Within r²SCAN with HSE06 band edges, interstitial H in Hg2CdZnS4 (I-42m) (in the growth that favours it most) is found to have a formation energy E_f of the defect with charge +1 for a Fermi level at the top of the valence band of 0.07 eV and a formation energy E_f of the defect with charge 0 for a Fermi level at the top of the valence band of 1.43 eV.